crystal & symmetry & expt. & theory & lowest photon energy hν with α ≥ 10 μm⁻¹ [eV] & optical reflectance for 589 nm light [%] & optical constant n at 589 nm & optical constant k at λ = 589 nm & optical constant n at 193 nm & optical constant k at λ = 193 nm \\
\hline
NiAs-type BaO & P63/mmc & BaO (rock-salt, Fm-3m): refractive index = 1.98 (at 589 nm) & TASK & 5.270 & 10.06 & 1.929 & 0.000 & 2.290 & 0.590 \\